Calculated properties

At the r2SCAN level, Sr3Pd3Al2 [Pnma] shows an Al-site V_zz of -1.62 ×10²¹ V/m², an asymmetry parameter η of the Al EFG tensor of 0.81, an unsigned quadrupole coupling constant (QCC) of Al of 5.75 MHz and a position of the highest-frequency peak in the aluminum NQR spectrum of 1.57 MHz.
According to r2SCAN, IrLi4O6Ti [#5] has a cell volume per atom of 8.8 Å^3/atom.
At the r2SCAN level, MoS3Ti [#11] shows a resistivity–mean free path product along the worst axis of 43.5 ×10⁻¹⁶ Ω m².
According to r2SCAN+SOC, B3N3H3Br3 [Pnma] has an electronic band gap at the r2SCAN+SOC level of 5.38 eV.
According to r2SCAN+rVV10, Ca5Bi3H [P63/mcm] has a splitting of the top two valence bands of 1.75 eV.
According to r2SCAN, full-Heusler HfNi2Sn [#225] has a CIE 1976 lightness of 72, a CIELAB red-green coordinate a* of -2, a CIELAB b* of 1 and a chroma in the CIE L*a*b* colour space of 2.
According to r2SCAN, AsAu2Na4Sb [#38] has a n(As 4s) per atom summed over filled states of 1.8, an occupied As 4s band center relative to the valence band maximum of -10.30 eV, a n(As 4p) per atom summed over filled states of 4.3 and an occupied As 4p band center relative to the valence band maximum of -1.97 eV.
According to r2SCAN, Au2GaLaSi [#129] has a ΔH_f of -0.75 eV per atom.
According to r2SCAN, CoP4Ru [#10] has a computed E_gap of 0.00 eV.
At the r2SCAN+rVV10 level, La3CSe2 [C2/c] shows a n(La 5d) per atom summed over filled states of 1.9, a n(La 4f) per atom summed over filled states of 0.2, a band center ε_4f − E_F of occupied La states of -2.35 eV, a n(C 2p) per atom summed over filled states of 3.1, a band center ε_2p − E_F of occupied C states of -1.62 eV and a n(Se 4p) per atom summed over filled states of 4.5.
At the r2SCAN level, CFe2GeSc [#63] shows a resistivity–mean free path product along the worst axis of 36.7 ×10⁻¹⁶ Ω m².
According to r2SCAN, Au7ZnIn2Sb2 [I4/mmm] has an imaginary part of the interband dielectric function at 3 eV of 7.2 and an imaginary part of the interband dielectric function at 5 eV of 4.0.
According to r2SCAN+rVV10, C17H14Cl2N2O2 [#2] has a ΔH_f of -0.14 eV per atom.
According to r2SCAN+rVV10, Bi5Ca2In [#65] has a D(E_F) of 0.56 per eV per atom.
According to r2SCAN, AuMgScZn [#216] has a CIE 1976 lightness of 72, a CIELAB red-green coordinate a* of 10, a CIELAB b* of 10 and a chroma in the CIE L*a*b* colour space of 14.
According to r2SCAN, Fe2Si3 [#116] has a net magnetic moment μ of 0.00 μB/atom.
According to r2SCAN, AgAu4Zn2 [I4/mmm] has an unscreened Drude plasma frequency ħω_p of 6.35 eV, a minimum principal-axis bare plasma energy ħω_p,min of 6.26 eV, a localized surface plasmon resonance quality factor −ε_1/ε_2 at 633 nm of 1.8, a solar absorptivity of the opaque material of 23 %, a daylight transmittance of a 10 nm film of 35 % and a hyperbolic bandwidth of 0.00 eV.
At the r2SCAN level, ScNiIn2 [Cmcm] shows an imaginary part of the interband dielectric function at 3 eV of 15 and an imaginary part of the interband dielectric function at 5 eV of 9.9.
According to r2SCAN, Ce2LaPbSn6 [#65] has a net magnetic moment μ of 0.00 μB/atom.
According to r2SCAN, CoMo2Rh [#47] has an AFM ordering temperature (T_N) of 251 K, a mean-field ordering temperature of 379 K, a Θ_CW of -464 K, a magnon band width of 207 meV, a maximum magnon velocity of 110 km/s and a spin-wave velocity along the slowest direction of 52 km/s.
According to r2SCAN, BiInV2O8 [P-3m1] has a B_0 of 105 GPa.
At the r2SCAN+rVV10 level, KMg2NaSb2 [#99] shows a cell volume per atom of 29.4 Å^3/atom.
At the r2SCAN level, Cu2O24P6TeTi3 [#146] shows a ΔH_f of -2.32 eV per atom.
According to r2SCAN+rVV10, C14H8Cl2 [P-1] has a modulus of rigidity (G) of 5.4 GPa, a Young modulus of 14.3 GPa, a Poisson's ratio of 0.32, a D_calc of 1.64 g/cm³, a modulus of hydrostatic compression of 12.7 GPa and a universal anisotropy index (5G_V/G_R + K_V/K_R − 6) of 1.9.